Y₄BiP₃S₄ (I-42m, #121) by r²SCAN+D3(BJ)-ATM => enthalpy of formation -1.76 eV per atom
Hf₃MnN (Cmcm, #63), neutral Hf monovacancy (site 1 of 2), supercell of 30 atoms by r²SCAN+rVV10 (remark: doubtful: the cells may be in different spin or electronic states, so their differences needn't come from the stated change) => N(E) within ~0.4 eV of EF 0.704 states/eV per atom